Calculated properties

LiN2U (space group I4_1/amd), (001) slab, 8.3 Å thick film by r²SCAN => net magnetization 0.25 μB/atom
Fe2Ir5Ni2 (space group C2/m), (001) surface, 11.1 Å film by PBEsol (remark: not the ground state) => net magnetization 0.63 μB/atom
CrS6Sb2 (space group C2/m), 2D sheet, N = 2 layers by r2SCAN+rVV10 => net magnetization 0.26 μB/atom
InNi2Pu2 (space group P4/mbm), (100) slab, 3.5 Å thick film by r²SCAN (remark: not the ground state) => net magnetization 2.24 μB/atom
Cr3FeTa2 (space group R-3m) by AM05 => net magnetization 0.25 μB/atom
alpha-O4TeV (space group P2_1/c), (001) slab, 6.0 Å thick film by r²SCAN => net magnetization 0.17 μB/atom
Ag6Au2Mn (space group C2/m), (001) slab, 12.1 Å thick film by PBEsol => net magnetization 0.49 μB/atom
AlCo2Zr (space group Fm-3m) by rVV10 => net magnetization 0.25 μB/atom; vs measured: saturation moment per atom 0.152 μB (at 4.2 or 5 K)
VPt3S4Se4 (space group Pm) by HSE06+D3 => net magnetization 0.08 μB/atom
Gd2Au2Sn (space group P4/mbm) by r²SCAN => net magnetization 2.90 μB/atom
CMn2ScSi2Y (space group Cm) by r²SCAN => net magnetization 0.46 μB/atom
CF2Ho2, (11-20) slab, around 7 angstroms thick, outermost holmium swapped out for yttrium by HSE06 => net magnetization 0.80 μB/atom